Simulation summary

1. TaNb₂HfC₄ (space group P3m1): DFT (LDA) DOS within ~0.2 eV of E_F 0.499 states/eV per atom
2. palladium diselenide (space group P3̄m1), in the PdTe₂ lattice: TPSS DOS within ~0.2 eV of E_F 0.493 states/eV per atom, mean Fermi velocity ⟨v_F⟩ 3.760 10⁵ m/s
3. Zr₂Ti₂PbP (space group I4mm): DFT-r2SCAN DOS within ~0.2 eV of E_F 0.757 states/eV per atom
4. TiNbPt₆ (space group P4/mmm): vdW-DF-C09 DOS within ~0.2 eV of E_F 1.083 states/eV per atom
5. tantalum(IV) sulfide (space group R3̄m), -1.6% uniaxial strain parallel to [11̄00]: DFT (LDA) DOS within ~0.2 eV of E_F 0.461 states/eV per atom, mean Fermi velocity ⟨v_F⟩ 5.601 10⁵ m/s, strain energy 2.714 meV atom⁻¹, applied uniaxial stress (σ > 0 for tension) -2.868 GPa
6. Si2Ge3C (space group Imm2), +0.5% biaxial strain in the (001) plane: DFT-PBEsol DOS within ~0.2 eV of E_F 0.049 states/eV per atom, strain energy 0.478 meV atom⁻¹, average in-plane stress (tensile positive) 0.874 GPa
7. Zr₂S (space group P3̄m1): SCAN DOS within ~0.2 eV of E_F 0.355 states/eV per atom, mean Fermi velocity ⟨v_F⟩ 4.011 10⁵ m/s
8. Nb4C3N (space group Cmmm), on the lattice of Hf4C3N: HSE03+SOC DOS within ~0.2 eV of E_F 0.262 states/eV per atom
9. ScNbP₂ (space group R3m): DFT-HSE06 DOS within ~0.2 eV of E_F 0.058 states/eV per atom
10. NiV (space group Pm3̄m): vdW-DF2 DOS within ~0.2 eV of E_F 1.763 states/eV per atom, mean Fermi velocity ⟨v_F⟩ 2.534 10⁵ m/s, spin polarisation of the electronic states near the Fermi level 3.09 %, maximum local spin moment 0.810 Bohr magnetons
11. MnPt₇ (space group Fm3̄m): WC (remark: not the ground state) DOS within ~0.2 eV of E_F 1.252 states/eV per atom, spin polarisation of the electronic states near the Fermi level 5.38 %, maximum local spin moment 4.128 Bohr magnetons
12. Cd₅Ag (space group P4/mmm): DFT-HSE06 DOS within ~0.2 eV of E_F 0.320 states/eV per atom
13. YPtAl (space group P6̄2m): LDA (VWN) (remark: doubtful: the average over energy may be far from the value at the Fermi level itself, and can even change the other way) DOS within ~0.2 eV of E_F 0.641 states/eV per atom
14. BaCdIn₃ (space group I4̄m2): DFT-r2SCAN DOS within ~0.2 eV of E_F 0.310 states/eV per atom
15. TiTaIr₂ (space group Pm): DFT-PBEsol DOS within ~0.2 eV of E_F 0.731 states/eV per atom, mean Fermi velocity ⟨v_F⟩ 3.526 10⁵ m/s, shear modulus (VRH average) 70.37 GPa, modulus of elasticity (Hill average) 192.8 GPa, Drude plasma energy ħω_p averaged over directions 4.490 eV, (ρλ)_avg over directions 11.10 10⁻¹⁶ Ω m²
16. Ag₄HClBr₂ (space group P2/m): DFT-PBEsol DOS within ~0.2 eV of E_F 0.027 states/eV per atom